{"compound": "adsorbate-free Ru (0001) facet", "system": "surface Ru atom (bonded to 9 Ru, and to C of the adsorbate; 0.1 Å above the adsorbate-free surface's top heavy atom) beside intact adsorbed Co(CO)3(NO), coverage 0.99 per nm²", "method": "r2SCAN on r2SCAN+rVV10 geometries", "remark": "partly dissociated, with a bond stretched by over 18%", "Bader charge of Ru (ground state) [e]": 0.11, "Bader charge of Ru (with the core hole, counting its charge) [e]": -0.18}
{"compound": "hydroxylated anatase TiO2(001) with 4.7×10¹⁴ cm⁻² terminal OH groups", "system": "reaction O-H* + SiH2Cl2 → O-SiH2Cl* + HCl (first ligand exchange), 1.28 nm² cell", "method": "r2SCAN+rVV10", "remark": "a more strongly bound state lies off this path; other bonds change too; the saddle covers only part of the step", "zero-point correction to the activation barrier (from the adsorbed state) [eV]": 0.01}
{"compound": "non-crystalline Si4O5N2", "system": "reaction Si-O + HCl → Si-Cl + H-O of one molecule with one Si-O bond, lowest found in a search over such bonds", "method": "r2SCAN+rVV10", "remark": "this method missed its lab check on reaction energies; a learned potential made the glass", "reaction energy (from the free gas and the empty glass, negative if favourable) [eV]": -0.56}
{"compound": "AlN (P63mc) with Te on 6.25% of the N sites (3.0×10²¹ cm⁻³)", "system": "periodic array of neutral dopants, at the undoped r2SCAN lattice, no spin-orbit coupling", "method": "LAK on r2SCAN geometries", "remark": "not checked against measurements; the structure may be peculiar to so small a cell", "calculated mean energy of the third-lowest minority-spin impurity band in the gap (above the valence band edge) [eV]": 4.45, "calculated bottom of the third-lowest minority-spin impurity band in the gap (above the valence band edge) [eV]": 3.85, "calculated top of the third-lowest minority-spin impurity band in the gap (above the valence band edge) [eV]": 4.73, "filling of the third-lowest minority-spin impurity band in the gap [%]": 0.0, "share on Te of the third-lowest minority-spin impurity band in the gap [%]": 1, "share on Te's neighbors of the third-lowest minority-spin impurity band in the gap [%]": 43}
{"compound": "Cu atom at the coherent Rh/Ru interface with Rh(111) ∥ Ru(0001)", "system": "substituting for Rh 1.1 Å from the interface plane, one solute atom per 0.75 nm², matched at 1:1 surface cells, rotated by 0°, Ru strained by -0.6% and -0.6%", "method": "r²SCAN", "remark": "not checked against measurements; an idealized interface, with no sites tried inside the Ru", "segregation energy from a substitutional site in bulk Rh (negative if bound) [eV]": 0.20}
{"compound": "isolated slab with 6 metal-atom layers built from bulk ferroelectric Pca21 ZrO2 in the (001) orientation", "system": "polar axis c, 1×2 cell, with 2 × (OH⁻ added on the positive face and H⁺ added on the negative face), doped with 1 N for O and 1 F for O per 53 Å² cell, dopants in the outermost cation layer at the polarization's negative face", "method": "r2SCAN on r2SCAN+rVV10 geometries", "remark": "not checked against measurements", "solution energy (taking up HF and NH3 and giving off H2O) [eV per N]": 0.132}
{"compound": "Nb3Al", "space_group": "Pm-3n", "system": "free-standing [100] nanowire (d = 0.83 nm), 16 atoms per repeat, as Al4Nb12", "method": "RPBE on rescaled r2SCAN geometries", "density of states at the Fermi level [states/(eV atom)]": 0.825}
{"compound": "non-crystalline Hf2Si2O5N2", "system": "reaction Hf-O + NH3 → Hf-NH2 + H-O of one molecule with one Hf-O bond, at one 1.96 Å bond picked for a low product, with the attacked Hf bonded to 6 O, and the leaving O to 2 Hf at an angle of 147° to the bond", "method": "transition-state theory on r2SCAN+rVV10", "remark": "not checked against measurements; a learned potential made the glass; other bonds change too; may be several orders of magnitude too high; the search is unsure in glasses with a metal; the attacked bond doesn't fully break; no tunnelling or back reaction", "log10 of the rate per bond in s⁻¹ (in equilibrium with the gas at 1 bar, 25 °C)": -7.8}